First-principles data

- MoO3 on MoSi2N4: r²SCAN+rVV10 (remark: unreliable, as it has next to no gap) spacing 2.802 Å
- CaAuSe<sub>2</sub>O<sub>6</sub> in C2/c, no. 15, 197Au nuclear gamma resonance (NGR) spectrum: DFT-r2SCAN quadrupole splitting (Au) 2.21 mm/s, field gradient Vzz (Au) 20.0 ×10²¹ V/m², field gradient's asymmetry (Au) 0.51
- Pnma BaCu2Se2(101) on P-3m1 Ge2Sb2Te5(0001): r²SCAN+rVV10 with HSE06 band edges valence offset (film less substrate) -0.11 eV, conduction offset (film less substrate) 1.27 eV
- Ru<sub>2</sub>Ag<sub>3</sub>LiO<sub>6</sub> in C2/m, no. 12: DFT-r2SCAN mean field temperature 297 K, Curie Weiss temperature 297 K, spin wave stiffness 152 meV Å², exchange stiffness 1.7 pJ/m
- Hg<sub>2</sub>GeSiAs<sub>4</sub> in I-4, no. 82: HSE06 + SOC undoped Seebeck coefficient (a, 300 K) -171 μV/K, undoped Seebeck coefficient (a, 600 K) -102 μV/K, undoped Seebeck coefficient (a, 900 K) -83 μV/K, undoped Seebeck coefficient (c, 300 K) -122 μV/K, undoped Seebeck coefficient (c, 600 K) -93 μV/K, undoped Seebeck coefficient (c, 900 K) -78 μV/K
- Re(10-11) deposited on Bi<sub>12</sub>GeO<sub>20</sub>(110): r²SCAN+rVV10 with HSE06 band edges (remark: this method failed a lab check: a barrier's change between two metals on one substrate) electron barrier 0.98 eV
- P<sub>2</sub>S<sub>7</sub> in P-1, no. 2: r²SCAN + SOC undoped Seebeck coefficient with scattering by density of states (900 K) -595 μV/K
- Pd<sub>4</sub>CrV in P4/mmm, no. 123: DFT-r2SCAN net magnetic moment 0.00 μB/atom
- Pd4AuTe in Cmmm, 197Au Mössbauer spectrum: DFT-r2SCAN quadrupole splitting (Au) -1.15 mm/s, field gradient Vzz (Au) -10.8 ×10²¹ V/m², field gradient's asymmetry (Au) 0.14
- Sn<sub>3</sub>In<sub>4</sub>O<sub>12</sub> in P1, no. 1, vacant tin site, at (0.26, 0.08, 0.54), Wyckoff 1a: r²SCAN with HSE06 band edges transition level above valence band (-3/-4) 2.17 eV, transition level below conduction band (-3/-4) 0.57 eV
- Au<sub>2</sub>CuLa<sub>8</sub> in C2/m, no. 12: DFT-r2SCAN quadrupole coupling size (Au) 282 MHz, highest NQR line (Au) 143 MHz
- AgFe<sub>4</sub>Zr<sub>5</sub> in P4/mmm, no. 123: r²SCAN + SOC magnetic anisotropy constant 0.036 MJ/m³, magnetic anisotropy energy 0.0096 meV per magnetic atom